- LaZnGeO [P4/nmm], neutral O vacancy: r2SCAN with the RPA's correction RPA-corrected oxygen vacancy formation energy 4.68 eV